DFT results

| Compound | Space group | Functional | Remark | Result |
|---|---|---|---|---|
| LiPdIrF<sub>6</sub> | P-31c, #163 | r2SCAN | - | largest atomic moment 1.35 μB; magnetisation 0.00 T; lead of parallel spins over the best other order -19 meV per magnetic atom |
| Ni<sub>4</sub>Co<sub>2</sub>U<sub>2</sub>O<sub>11</sub> | I4/mmm, #139 | r2SCAN+U | - | largest atomic moment 2.54 μB; magnetisation 0.00 T; lead of parallel spins over the best other order -56 meV per magnetic atom |
| Cs<sub>9</sub>Ni<sub>8</sub>O<sub>17</sub> | P1, #1 | r2SCAN | the magnetic order is undecided | largest atomic moment 0.70 μB; magnetisation 0.11 T; size of the spin polarisation at Fermi level 100 %; lead of parallel spins over the best other order 0.0 meV per magnetic atom |
| Eu<sub>2</sub>MgF<sub>6</sub> | I4/mmm, #139 | r2SCAN | the magnetic order is undecided | largest atomic moment 6.77 μB; magnetisation 1.37 T; lead of parallel spins over the best other order 0.0 meV per magnetic atom |